Calculated properties

1. LaAgSi (I4<sub>1</sub>md): hybrid DFT (HSE06) ΔH<sub>f</sub> -0.56 eV atom⁻¹
2. Na<sub>2</sub>ScO<sub>6</sub>Cl (R-3): MACE-MPA-0 (machine-learned potential) ΔH<sub>f</sub> -1.12 eV atom⁻¹
3. K<sub>2</sub>MgGeS<sub>4</sub> (I-42m): vdW-DF2 ΔH<sub>f</sub> -1.32 eV atom⁻¹
4. Ag2ZnPbTe4 (I-4): DFT (r2SCAN) ΔH<sub>f</sub> -0.23 eV atom⁻¹
5. Zn<sub>3</sub>SnSeTe<sub>3</sub> (P4/mmm): PET-OMAD-S (machine-learned potential) ΔH<sub>f</sub> -0.19 eV atom⁻¹
6. Os<sub>2</sub>B<sub>3</sub> (P6<sub>3</sub>/mmc): DFT-LDA ΔH<sub>f</sub> -0.27 eV atom⁻¹
7. Rb<sub>2</sub>TlNO<sub>4</sub> (Imm2): MACE-MPA-0 (machine-learned potential) ΔH<sub>f</sub> -0.85 eV atom⁻¹
8. CdZnSi2P4 (I-4): r2SCAN+D3(BJ) ΔH<sub>f</sub> -0.33 eV atom⁻¹
9. ZnGa<sub>4</sub>As<sub>4</sub>S (R3m): r2SCAN+rVV10 ΔH<sub>f</sub> -0.53 eV atom⁻¹
10. CuNiIn<sub>3</sub> (P3m1): PET-OMat-S (machine-learned potential) ΔH<sub>f</sub> -0.07 eV atom⁻¹
11. Hf<sub>3</sub>SnSe<sub>8</sub> (P2): MACE-MPA-0 (machine-learned potential) ΔH<sub>f</sub> -0.93 eV atom⁻¹
12. MgAg<sub>2</sub>SnS<sub>4</sub> (P-42m): DFT (PBEsol) ΔH<sub>f</sub> -0.54 eV atom⁻¹
13. Mo<sub>2</sub>RuNi (Pmmm): RPA@r2SCAN ΔH<sub>f</sub> 0.05 eV atom⁻¹
14. In<sub>2</sub>AlGaSe<sub>6</sub> (P1): MACE-MPA-0 (machine-learned potential) ΔH<sub>f</sub> -0.63 eV atom⁻¹
15. Mg<sub>5</sub>Zn (P-6m2): optB86b-vdW ΔH<sub>f</sub> 0.00 eV atom⁻¹
16. ordered Zr<sub>0.5</sub>Ti<sub>0.5</sub>Ni<sub>3</sub> (Cmmm): hybrid DFT (HSE06) ΔH<sub>f</sub> -0.35 eV atom⁻¹
17. Mo<sub>3</sub>Zn (Pm-3n): hybrid DFT (HSE06) ΔH<sub>f</sub> 0.10 eV atom⁻¹
18. MgZrCu (P4/nmm): PET-OMat-S (machine-learned potential) ΔH<sub>f</sub> -0.12 eV atom⁻¹
19. Mo<sub>7</sub>Ir (I4/mmm): PET-OMat-S (machine-learned potential) ΔH<sub>f</sub> 0.05 eV atom⁻¹
20. MgAgInSe<sub>3</sub> (Cm): MACE-MPA-0 (machine-learned potential) ΔH<sub>f</sub> -0.69 eV atom⁻¹
21. TiHf2B6 (P6/mmm): mBEEF ΔH<sub>f</sub> -1.02 eV atom⁻¹
22. SnSi<sub>2</sub>Ge<sub>4</sub>C (Pm): PET-MAD-S 1.6 (machine-learned potential) ΔH<sub>f</sub> 0.35 eV atom⁻¹
23. Ti2InC (P63/mmc): DFT (PBEsol) ΔH<sub>f</sub> -0.77 eV atom⁻¹
24. Pb<sub>6</sub>SeTe<sub>5</sub> (C2/m): hybrid DFT (HSE06) ΔH<sub>f</sub> -0.49 eV atom⁻¹
25. NbRuGe (P-6m2): PET-MAD-S 1.6 (machine-learned potential) ΔH<sub>f</sub> -0.40 eV atom⁻¹
26. FeCuO (P4/nmm): DFT (PBEsol) (remark: not the ground state) ΔH<sub>f</sub> -0.45 eV atom⁻¹
27. HfSnO (P3m1): RPA@r2SCAN ΔH<sub>f</sub> -1.55 eV atom⁻¹
28. Rh<sub>2</sub>ZnGa (P4/mmm): hybrid DFT (HSE06) ΔH<sub>f</sub> -0.83 eV atom⁻¹
29. HfRhCuSi2 (I-4m2): DFT (PBEsol) ΔH<sub>f</sub> -0.72 eV atom⁻¹
30. NiCuTe (F-43m): DFT (PBEsol) ΔH<sub>f</sub> -0.10 eV atom⁻¹
31. Cu<sub>2</sub>Ag<sub>2</sub>SnSb (P4mm): r2SCAN+rVV10 ΔH<sub>f</sub> 0.09 eV atom⁻¹
32. BiN<sub>2</sub>F<sub>5</sub> (Immm): DFT (r2SCAN) (remark: doubtful: it includes the strain energy of another functional's geometry) ΔH<sub>f</sub> -1.43 eV atom⁻¹